Calculated properties

bare NiAl(110) surface, reaction Hf(MeCp)2Me(OMe) → C14H19HfO* + H* (by C-H scission; Hf(MeCp)2Me(OMe) = methoxo(methyl)bis(methylcyclopentadienyl)hafnium), 10 Pa gas pressure, 0.92 nm² cell by transition-state theory on r2SCAN+rVV10 (remark: this method missed its lab check on sticking probabilities) => Arrhenius E_a of the reaction from the adsorbed state at 250 °C 0.82 eV, log10 of the frequency factor for reaction of the adsorbed molecule in s⁻¹ at 250 °C 12.7, log10 k_fwd (k_fwd in s⁻¹, adsorbed reactant) at 250 °C 4.9, log10 of the backward rate constant (s⁻¹) at 250 °C 5.4, log10 of the reaction probability per surface collision at 250 °C -4.6
a-SiO2 with an OH site density of 4.1 sites/nm², reaction O-H* + Ir(MeCp)(chd) → O-Ir(chd)* + MeCpH (Ir(MeCp)(chd) = (1,3-cyclohexadiene)(methylcyclopentadienyl)iridium), 10 Pa gas pressure, 1.45 nm² cell by transition-state theory on ωB97M-V//r2SCAN+rVV10 (remark: r2SCAN+rVV10 missed its lab check on sticking probabilities; a lower path may exist; one patch of a glass that a learned potential made; the slab has a lower form) => Arrhenius E_a of the reaction from the adsorbed state at 250 °C 2.03 eV, log10 k_fwd (k_fwd in s⁻¹, adsorbed reactant) at 250 °C -6.4, log10 of the backward rate constant (s⁻¹) at 250 °C 2.7, log10 of the reaction probability per surface collision at 250 °C -14.2
clean tungsten (110) surface, reaction [C6H6N]* + Ta(NMe2)5 → NMe2* + [C6H6N]Ta(NMe2)4* (Ta(NMe2)5 = pentakis(dimethylamido)tantalum) at a full inhibitor layer of aniline (bound by aniline → C6H6N* + ½ H2; 2.7 per nm²), less one molecule per cell,, 1.48 nm² surface unit cell by r2SCAN+rVV10 (remark: not checked against measurements) => reaction energy to the adsorbed products, relative to the separated reactants -0.86 eV
hydroxylated monoclinic ZrO2(-111), with 4.5 bridging OH per nm², carrying the product of O-H* + Mo(NMe2)4 → O-Mo(NMe2)3* + HNMe2, reaction Mo(NMe2)3* + H2 → MoH(NMe2)2* + HNMe2 (with further changes of bonds), 1.33 nm² surface unit cell by r2SCAN+rVV10 (remark: not checked against measurements; other bonds change too; the precursor's own reaction is doubtful) => net reaction energy with reactants and products at infinite separation 0.82 eV
aminated m-HfO2(001) with 3.8 bridging NH2/nm² and 3.8 bridging OH/nm², HfCl4 adsorbed on a full inhibitor layer of aniline (bound by aniline + NH2* → C6H6N* + NH3; 3.8 per nm²), 1.06 nm² surface unit cell by transition-state theory on r2SCAN+rVV10 (remark: not checked against measurements; the slab has a lower form; with estimated vibrations) => activation energy of non-dissociative desorption at 250 °C (Arrhenius) 0.86 eV, log10 of the prefactor of molecular desorption in s⁻¹ at 250 °C 17.8, 150 °C rate constant for desorption as the intact molecule, as log10(k/s⁻¹) 7.5, 250 °C rate constant for desorption as the intact molecule, as log10(k/s⁻¹) 9.5, 350 °C rate constant for desorption as the intact molecule, as log10(k/s⁻¹) 10.8
bare Ru(0001), reaction Ru(EtCp)2 → C14H17Ru* + H* (by C-H scission; Ru(EtCp)2 = bis(ethylcyclopentadienyl)ruthenium) at a full inhibitor layer of 1,3-diisopropylimidazol-2-ylidene (bound by IiPr → C9H15N2* + ½ H2; 1.9 per nm²), less one molecule per cell,, 1.57 nm² cell by r2SCAN+rVV10 (remark: not checked against measurements) => apparent activation energy relative to the separated reactants -0.75 eV, activation energy from the adsorbed state 0.01 eV, E_TS(inhibited) − E_TS(uninhibited), each at its best site 1.54 eV, reaction energy to the adsorbed products, relative to the separated reactants -1.78 eV
bare TiN(100), reaction MoCl5 → MoCl5* (between the inhibitors) at a full inhibitor layer of 1,2-ethanedithiol (bound by ethanedithiol → C2H5S2* + ½ H2; 3.4 per nm²), 1.78 nm² cell, gas at 10 Pa by transition-state theory on r2SCAN+rVV10 (remark: not checked against measurements; from a constrained structure, not a true saddle; its electronic state is in doubt; other bonds change too; the adsorbed precursor is ionized, so this holds only at about one per cell; the inhibitors move aside, over an unknown barrier; the product can fall back, so it assumes a further step that takes 1 s; the reference layer relaxed to a lower form; the top may be a constrained point on the way into the layer; with estimated vibrations) => log10(r_net / s⁻¹) per site at 250 °C, competing reactions neglected 4.1, log10(r_net / s⁻¹) per site at 400 °C, competing reactions neglected 4.1, log10(r_net / s⁻¹) per site at 550 °C, competing reactions neglected 2.9
bare Cu(111), reaction Cu(hfac)2 → Cu(hfac)* + hfac* (Cu(hfac)2 = bis(hexafluoroacetylacetonato)copper) at a full inhibitor layer of aniline (bound by aniline → C6H6N* + ½ H2; 5.4 per nm²), less one molecule per cell,, 1.48 nm² cell by r2SCAN+rVV10 (remark: not checked against measurements; a lower path may exist; crowded by its periodic images; from a constrained structure, not a true saddle; other bonds change too) => activation energy from the adsorbed state 5.26 eV
hydroxylated h-La2O3(0001) with 10.0 OH nm⁻², reaction Ru(tmm)(CO)3 → RuC7H6O3* (in which the surface's O-H bond parts; Ru(tmm)(CO)3 = tricarbonyl(trimethylenemethane)ruthenium) at a full inhibitor layer of aniline (bound by aniline + OH* → C6H6N* + H2O; 3.3 per nm²), less one molecule per cell,, 10 Pa gas pressure, 1.20 nm² cell by transition-state theory on HSE06-D3(BJ)//r2SCAN+rVV10 (remark: not checked against measurements; the slab has a lower form; the surface has many forms, and lower ones may exist; with estimated vibrations) => Arrhenius E_a of the reaction from the adsorbed state at 250 °C 1.01 eV, log10 k_fwd (k_fwd in s⁻¹, adsorbed reactant) at 250 °C 2.7, log10 of the one-way (forward) rate per site in s⁻¹ at 250 °C, with no reverse reaction -3.4
amorphous RuO2 film on Ru(0001) bearing 3.8 OH/nm² (model of the native oxide on Ru), reaction O-H* + Ru(EtCp)2 → O-Ru(EtCp)* + EtCpH (Ru(EtCp)2 = bis(ethylcyclopentadienyl)ruthenium) at a full inhibitor layer of bis(dimethylamino)dimethylsilane (bound by SiMe2(NMe2)2 + H* → SiC4H12N* + C2H7N; 1.9 per nm²), 1.57 nm² surface unit cell by optB88-vdW//r2SCAN+rVV10 (remark: not checked against measurements; a spectator ligand has slipped on or left its metal; its electronic state is in doubt; one patch of a glass that a learned potential made) => apparent activation energy relative to the separated reactants 1.55 eV, activation energy from the adsorbed state 2.56 eV, E_TS(inhibited) − E_TS(uninhibited), each at its best site 1.46 eV, reaction energy to the adsorbed products, relative to the separated reactants 1.64 eV
amorphous Si3N4 with 4.3×10¹⁴ cm⁻² NH2 and 4.3×10¹⁴ cm⁻² NH, Mo(CO)6 adsorbed on a full inhibitor layer of octylphosphonic acid (bound by OctPO3H2 + NH2* → PC8H18O3* + NH3; 4.3 per nm²), 10 Pa gas pressure, 1.16 nm² cell by transition-state theory on ωB97M-V//r2SCAN+rVV10 (remark: not checked against measurements; one patch of a glass that a learned potential made; the slab has a lower form; with estimated vibrations) => log10(θ) at adsorption-desorption equilibrium for the intact molecule, 250 °C, reactions ignored -8.2
clean cobalt (0001) surface, reaction Ru(acac)2(CO)2 → Ru(acac)2(CO)* + CO* (Ru(acac)2(CO)2 = bis(acetylacetonato)dicarbonylruthenium), 1.47 nm² surface unit cell by r2SCAN+rVV10 (remark: not checked against measurements) => reaction energy to the adsorbed products, relative to the separated reactants -3.13 eV